Calculated properties

loss of one O atom from adsorbed O3 to the Ru(10-15) surface, leaving O2* and O*, at an oxygen precoverage of 8.9 atoms per nm², supercell area of 1.35 nm² by RPBE//rev-vdW-DF2 (remark: the layer rearranges into a higher form than its reference, and a lower one may exist; the search may have missed a lower arrangement of the layer; the barrier may be far too high, as the top wasn't joined to the reactant; any barrier to entering the layer is left out; no saddle, as the path falls straight to the products) -> maximum energy along the proposed reaction path, relative to the gas-phase reactant -1.23 eV
*CH3NCH2 → *CH3NCH + *H on the Co/Si-terminated CoSi2(110) facet by harmonic transition-state theory on r2SCAN+rVV10//rev-vdW-DF2 (remark: the same calculation in rev-vdW-DF2 missed its lab check on barriers) -> log₁₀ of the forward rate constant kf (s⁻¹) at 200 °C 8.8, log₁₀ of the forward rate constant kf (s⁻¹) at 300 °C 9.6, log₁₀ of the forward rate constant kf (s⁻¹) at 400 °C 10.1, base-10 logarithm of the per-site reverse rate constant in s⁻¹ at 300 °C and unit coverages 8.8, log10 of the reaction probability per gas-surface collision at 300 °C 0.0
cubic W [Im-3m, no. 229], surface step with line direction [010] on the (100) plane, average over 13-fold coordinated W atoms (neighbors within 3.28 Å) on the stepped (901) surface with 14.2 Å wide terraces and unreconstructed single-layer steps by DFT (PBEsol) -> z − z_bulk (z along the outward normal of the vicinal surface) 0.02 Å, average bond length change relative to bulk -0.7 %, mean energy of the filled d states (EF set to zero) -2.98 eV
hydroxylated β-Ga2O3(010), with 5.8 terminal OH and 5.8 bridging OH per nm², reaction OH* + N2H4 → NHNH2* + H2O (surface group's replacement), 1.37 nm² cell by r2SCAN+rVV10 -> Bader charge of reacting Ga (TS) 1.98 e, Bader charge of reacting O (TS) -1.26 e, Bader charge of reacting N (TS) -0.89 e, Bader charge of reacting H (TS) 0.60 e
reaction Rh(C2H4)2(acac)* → Rh(C2H4)(acac)* + C2H4* on Rh(111) precovered with 15.9 Zn per nm², 1.57 nm² cell, acac: acetylacetonate by harmonic transition-state theory on rev-vdW-DF2 (remark: this method missed its lab check on clean surfaces' barriers; may be too fast, as any rise to the separated fragments isn't counted) -> log₁₀ of the forward rate constant kf (s⁻¹) at 200 °C 7.1, log₁₀ of the forward rate constant kf (s⁻¹) at 300 °C 8.4, log₁₀ of the forward rate constant kf (s⁻¹) at 400 °C 9.3, log10 of the reaction probability per gas-surface collision at 300 °C -3.0
α-Al2O3 [R-3c, no. 167], La-Ge pair (LaAl–GeAl), charge 0, spin 1/2, about C1 symmetry, nucleus: O with 3 Al at 1.84 to 1.98 Å, 1 Ge at 2.15 Å and 1 La at 2.82 Å, 2.15 Å from the atom with the most spin by HSE06 hybrid DFT (remark: this charge is never the stable one) -> a_iso(¹⁷O) -141 MHz, axial component of the ¹⁷O hyperfine tensor, (A∥ − A_iso)/2 -22.1 MHz, ¹⁷O CQ 1.80 MHz, asymmetry parameter of the electric-field-gradient (EFG) tensor 0.27, net spin within the atom's Voronoi cell 0.137 electrons, atomic s spin population ρs (PAW sphere) 0.016 electrons
amorphous In-Ga-Zn-O (In:Ga:Zn = 2:1:3), In atom (bonded to 6 O; 3.20 Å from the defect) at an O vacancy (charge +2; the missing O was bonded to 2 In and 1 Zn; nearest metals Zn at 2.1 Å, In at 2.4 Å, In at 2.8 Å, Zn at 3.1 Å and Zn at 3.1 Å) by HSE06 on r2SCAN geometries (remark: such values missed their lab check, which had only other elements; a learned potential made the glass; includes a lasting rearrangement of the glass) -> nuclear quadrupole interaction constant C_Q(¹¹⁵In) 156 MHz
freestanding (001)-oriented antipolar Pbca HfO2 thin film with a thickness of 6 cation layers, indices referred to a 10.0 × 5.2 × 5.0 Å cell, clean surfaces, 2 Al substituting for Hf and 1 O vacancy per 52 Å² surface cell, dopants in the top cation layer by LDA on r2SCAN+rVV10 geometries (remark: the same calculation in r2SCAN+rVV10 missed its lab check; the doped film is only metastable with the dopants in the middle) -> E_seg (referenced to the film center, negative if favorable) -1.421 eV per Al
amorphous In-Ga-Zn-O (In:Ga:Zn = 5:1:6), 12 O atoms (those within 4 Å of the defect) at an O vacancy (charge +2; the missing O was bonded to 2 In and 2 Zn; nearest metals Zn at 2.2 Å, In at 2.2 Å, Zn at 2.6 Å, In at 2.6 Å and Ga at 3.3 Å) by r2SCAN meta-GGA (remark: not checked against measurements; a learned potential made the glass; without the cell's charged background, about 0.2 eV higher per unit of positive charge) -> mean initial-state O 1s core-level shift (CLS) in binding energy vs. the same atoms without the defect 0.19 eV
InSb-I, Rh-on-In substitution (RhIn) by r2SCAN+rVV10 -> nearest-neighbor Rh-Sb distance (charge state 0) 2.54 Å, off-center displacement of Rh (charge state 0) 0.15 Å
encounter complex in the gas-phase protolytic reaction of TiH2F2 with H2 yielding TiH3F and HF, spin singlet by PBE0-D3(BJ)//ωB97X-D3(BJ) (remark: not checked against measurements) -> H_rel (298 K, separated reactants as zero) 0.1 kJ mol⁻¹
hydrogenated amorphous silicon carbonitride (SiCN:H) with 21% H (modelled as Si46N32C26H28), reaction Si-H + H2 → Si-H + H2 of one molecule with one Si-H bond, at one 1.46 Å bond picked for a low product, with the attacked Si bonded to 1 H, 2 N and 1 C, and the leaving H to 1 Si by rev-vdW-DF2 on r2SCAN+rVV10 geometries (remark: the same calculation in r2SCAN+rVV10 missed its lab check on reaction energies; the glass is a bond-switching model; this glass's gap and easiest reactions may be those of defects; an exchange, so it measures only a rearrangement of the glass) -> final-state energy relative to the free reactant molecule and pristine glass (by-product in the gas phase, negative if exoergic) 0.00 eV